First-principles data

compound; space group; system; method; remark; result
Zr3Bi2As; Cmcm; on the lattice of Zr3Bi2Sb; r2SCAN; -; "mean nearest-neighbour distance 2.871 Å; mean bond length between the As site and its 7 nearest neighbours 2.913 Å"
AuZn5; F-43m; -; PBEsol; -; "density of states N(E) averaged over approximately E_F ± 0.2 eV 0.333 states/eV per atom; energy per atom referenced to the Cmmm structure 66.75 meV/atom"
Lu4SiSe3; I4/mmm; -; PET-OMat-S (machine-learned potential); -; "arithmetic mean of the Voigt and Reuss shear moduli 43.92 GPa; isotropic Young's modulus in the Voigt–Reuss–Hill (VRH) scheme 110.8 GPa; single-crystal elastic constant C11 199.2 GPa; single-crystal elastic constant C12 21.89 GPa; single-crystal elastic constant C13 21.23 GPa; single-crystal elastic constant C33 169.4 GPa"
MgSc2Se2S2; C2; -; PBEsol; -; computed E_gap 2.19 eV
La2HfRh4Si3; P-4m2; on the lattice of La2HfRh4Ge3; PBEsol; -; density of states N(E) averaged over approximately E_F ± 0.2 eV 0.513 states/eV per atom
Bi4S3Te3; Cm; +1.5% biaxial strain in the (0001) plane; PET-OMat-S+D3(BJ) (machine-learned potential); -; volume per atom 29.6 Å3/atom
Zr4PtIn2Ga; I4mm; -; r2SCAN+SOC; -; density of states N(E) averaged over approximately E_F ± 0.4 eV 0.658 states/eV per atom
Al8N4AsP3; Cm; +2.25% uniaxial strain along [010]; HSE06; -; "computed minimum direct band gap 0.883 eV; strain energy E_s 4.533 meV/atom; uniaxial stress σ (positive in tension) 4.323 GPa"
CoPt3Ni4; C2/m; -; r2SCAN+rVV10; -; "density of states N(E) averaged over approximately E_F ± 0.2 eV 0.781 states/eV per atom; electron spin polarization in an energy window around E_F -61.34 %; largest local magnetic moment (spin contribution) 2.078 μ_B"
Bi2Si2O7; C2/m; ε_biax = +0.5% in the (001) plane; LDA; -; computed minimum direct band gap 2.299 eV
NbSn2Se6; C2/m; in the NbSn2S6 lattice; rev-vdW-DF2; -; density of states N(E) averaged over approximately E_F ± 0.2 eV 0.301 states/eV per atom
Cu2O; Fm-3m; -; HSE06; -; "density of states N(E) averaged over approximately E_F ± 0.2 eV 0.614 states/eV per atom; ⟨v_F⟩ 1.108 10⁵ m/s"
TiW2TaCo8; P3m1; -; PBEsol; -; E_form -0.16 eV atom⁻¹
AcFeO6I; P312; -; PBEsol; doubtful; m_e* 1.70 m₀
HgSnBi2; I-42d; -; r2SCAN; -; "crystallographic density D_x 7.935 g/cm^3; mean nearest-neighbour distance 2.919 Å; cell parameter a 6.789 Å; lattice parameter c 13.39 Å; mean bond length between the Hg site and its 4 nearest neighbours 2.911 Å"
PdHgF6; R-3; -; WC; -; m_e* 2.29 m₀
YIrAl; P-62m; -; LDA; -; E_form -0.92 eV atom⁻¹
Co3Ni2Cu; C2/m; -; PBEsol+DMFT; -; "highest long-lived on-site d-electron moment in the paramagnetic (PM) phase 0.956 μ_B; largest instantaneous d-shell moment m_inst 1.655 μ_B; mass enhancement m*/m 2.421"
NaCl-type CdSe; -; -; RPA@r2SCAN; -; energy relative to the NiAs-type phase -21.96 meV/atom
Mn8Zn; I4/mmm; -; PET-OMat-S (machine-learned potential); -; E_form 0.05 eV atom⁻¹
CaSeF; C2/m; -; PBEsol+D3; -; E_form -2.45 eV atom⁻¹
C18H22As2O4; P-1; -; LDA; -; m_e* 3.05 m₀
PbZnS2O8; P-3; -; MACE-MPA-0 (machine-learned potential); -; min. optical phonon freq. at Γ (imag. as negative) -63.32 cm⁻¹
BePbN2; I-42d; -; HSE03; -; volume per atom 11.7 Å3/atom
KGdTe4; P4/nbm; -; PBEsol+SOC; -; net magnetization 1.15 Bohr magnetons per atom
TaNbPt3; P4mm; -; PET-OMat-S (machine-learned potential); -; E_form -0.65 eV atom⁻¹
Co2Si; P63/mmc; -; r2SCAN; -; density of states N(E) averaged over approximately E_F ± 0.2 eV 0.748 states/eV per atom
AlGa; R-3m; -0.5% biaxial strain in the (0001) plane; LDA; "doubtful: the k-mesh, or the interpolation on it, may be too coarse; without LO-TO splitting"; highest Γ-point phonon frequency 259 cm⁻¹
Fe6IrSi; R-3m; -; PBEsol; -; "single-crystal elastic constant C44 71.06 GPa; largest local magnetic moment (spin contribution) 2.471 μ_B; ν (Hill average) 0.337; polycrystalline longitudinal sound velocity 5.574 km s⁻¹; shear sound speed (polycrystalline) 2.764 km s⁻¹; Debye characteristic temperature from elastic data 410.1 K"
Mn3Sn; P63/mmc; under +2.4% shear between [0001] and [1-100]; HSE06; -; net magnetization 2.64 Bohr magnetons per atom
K3BAs2; C2/c; -; r2SCAN; -; volume per atom 31.1 Å3/atom
La2ScInO6; P21/c; under 9 GPa pressure; r2SCANh; -; computed E_gap 5.59 eV